Simulation summary

CuAu-I ordered InGaAs2 in P-4m2, v_{In}–Si_{In} center, ordered model with indium and gallium on alternate (001) planes (actual alloy mostly disordered), defect charge -2; r2SCAN meta-GGA (remark: such values missed their lab check; one k-point can split like atoms by about 0.3 eV); As 3d EB(defective) − EB(pristine) in the initial-state picture for an atom 1.2 Å from the defect centre: -0.53 eV; As 3d EB(defective) − EB(pristine) in the initial-state picture for an atom 3.0 Å from the defect centre: -0.88 eV; As 3d EB(defective) − EB(pristine) in the initial-state picture for an atom 3.1 Å from the defect centre: -0.91 eV; As 3d binding-energy shift from the defect-free crystal in the initial-state approximation (average of 2 atoms 3.2 Å from the defect center): -0.03 eV; As 3d EB(defective) − EB(pristine) in the initial-state picture for an atom 4.0 Å from the defect centre: -0.93 eV; As 3d EB(defective) − EB(pristine) in the initial-state picture for an atom 4.3 Å from the defect centre: 0.09 eV